Computed values

Compound; Space group; Functional; Remark; Result
ZnCdGeSe4; I-4, tetragonal; TASK; doubtful; m_h* (harmonic average over directions) 0.450 mₑ
Ge5SSe3Te; I4mm, tetragonal; LAK; -; m_h* (harmonic average over directions) 0.089 mₑ
GaIn4P5; I-4, tetragonal; r2SCAN; -; "m_h* (harmonic average over directions) 0.181 mₑ; G_Hill 37.95 GPa; VRH Young's modulus 96.77 GPa; elastic stiffness constant C11 114.0 GPa; elastic stiffness constant C12 45.84 GPa"
α-quartz GeO2; P3121; PBEsol; doubtful; m_h* (harmonic average over directions) 5.213 mₑ